With LAK ΔSCF on r2SCAN geometries, we obtain for a Pt atom (bonded to 9 Pt at 2.72 to 2.85 Å; in the electrode's outer plane) in a stack of HfO2 (amorphous) between the (111) faces of two platinum electrodes (remark: atoms' shifts narrowly missed their lab check; one small model of the interface; the stack has a lower, rebuilt form) a Pt 4f core-level shift relative to the mean binding energy inside the electrode of -0.17 eV.
With r2SCAN ΔSCF, we obtain for a Pt atom (bonded to 1 O at 2.10 Å and 9 Pt at 2.72 to 2.88 Å; in the electrode's outer plane) in a stack of ZrO2 (amorphous) between the (111) faces of two platinum electrodes (remark: atoms' shifts narrowly missed their lab check; one small model of the interface) a Pt 4f core-level shift relative to the mean binding energy inside the electrode of 0.45 eV.
Calculations on a Pt atom (bonded to 12 Pt at 2.73 to 2.85 Å; 4.5 Å into the electrode from the electrode's outer plane) in a stack of amorphous SiO2 between Pt(111) electrodes with r2SCAN ΔSCF (remark: atoms' shifts narrowly missed their lab check; one small model of the interface; the stack has a lower, rebuilt form) yield a Pt 4f core-level shift relative to the mean binding energy inside the electrode of 0.00 eV.
Calculations on a Pt(Hf) center in HZO (Pc, no. 7) (polar orthorhombic phase, Hf and Zr in alternate (001) planes, charge 0, atom: Pt with 6 O at 2.00 to 2.11 Å, part of the defect) with r2SCAN ΔSCF (remark: such values missed their lab check, which had only other elements) yield a ΔE_B(Pt 4f) relative to Pt_Hf (q = -2) of 2.38 eV, an initial-state component of the Pt 4f XPS chemical shift, referenced to platinum substituting for hafnium in the -2 charge state of 2.65 eV and a final-state relaxation contribution to the Pt 4f BE shift (reference: Pt on the Hf sublattice at charge -2) of -0.27 eV.